GaAuRb2Cl6 [P1]; r²SCAN+rVV10; closest Ga–Cl contact distance 2.17 angstrom; closest Au–Cl contact distance 2.27 angstrom; closest Rb–Cl contact distance 3.16 angstrom
BiPt5Ni [P4/mmm]; r2SCAN; closest Ni–Pt contact distance 2.72 angstrom; shortest Pt–Pt distance 2.72 angstrom; closest Pt–Bi contact distance 2.86 angstrom